Calculated properties

FePtCu2 [P4mm], (110) surface, 3.8 Å film
functional: PBEsol+DMFT
long-time d-shell moment in the paramagnet (maximum over sites): 2.817 Bohr magnetons
largest equal-time local magnetic moment of any d shell: 2.945 Bohr magnetons

Cl6 Ge1 Mn1 Tl2 [R3̄, #148], neutral Ge on the Tl site (Ge_Tl), 30-atom simulation cell
functional: PBEsol+DMFT
remark: not the ground state
long-time d-shell moment in the paramagnet (maximum over sites): 4.844 Bohr magnetons
largest equal-time local magnetic moment of any d shell: 4.860 Bohr magnetons

Co1 Mo1 O6 Te1 [P2₁2₁2, #18]
functional: PBEsol+DMFT
remark: not the ground state
long-time d-shell moment in the paramagnet (maximum over sites): 2.876 Bohr magnetons
largest equal-time local magnetic moment of any d shell: 2.899 Bohr magnetons

C40 CrSi₂ [P6₂22, #180], substitutional Cu impurity at the Si site (Cu_Si), 1 out of 18
functional: PBEsol+DMFT
long-time d-shell moment in the paramagnet (maximum over sites): 0.277 Bohr magnetons
largest equal-time local magnetic moment of any d shell: 1.873 Bohr magnetons

N4 Nb1 Ta1 V2 [P6̄m2, #187], substitutional C impurity at the N site (C_N) (next to 3 Ta and 3 V), 1 out of 16
functional: PBEsol+DMFT
long-time d-shell moment in the paramagnet (maximum over sites): 0.172 Bohr magnetons
largest equal-time local magnetic moment of any d shell: 1.708 Bohr magnetons

Fe1 Ir1 Ru1 Si1 (1 1 0) [F4̄3m, #216], 8.3 Å thick film
functional: PBEsol+DMFT
long-time d-shell moment in the paramagnet (maximum over sites): 2.822 Bohr magnetons
largest equal-time local magnetic moment of any d shell: 2.977 Bohr magnetons

Fe1 La2 O6 Zn1 [R3̄, #148], substitutional Ti impurity at the La site (Ti_La), 1 out of 8
functional: PBEsol+DMFT
long-time d-shell moment in the paramagnet (maximum over sites): 4.600 Bohr magnetons
largest equal-time local magnetic moment of any d shell: 4.637 Bohr magnetons

Zn2TiO4 [P4322], Fe substituting for Zn (4-fold site), 1 in 8
functional: PBEsol+DMFT
long-time d-shell moment in the paramagnet (maximum over sites): 3.841 Bohr magnetons
largest equal-time local magnetic moment of any d shell: 3.866 Bohr magnetons